First-principles data

Pt2Ni3Al5 in P4/mmm was studied in DFT-PBEsol, where its DOS near EF (about ±0.4 eV) equals 0.403 states/eV per atom.

Within MACE-MPA-0+D3(BJ) (machine-learned potential), V(In)^0 (next to 1 Ga and 3 S) in In2GaSe2S in P3m1 (pure-element reservoirs, 36-atom supercell) is found to have a defect formation enthalpy ΔHf of 3.09 eV.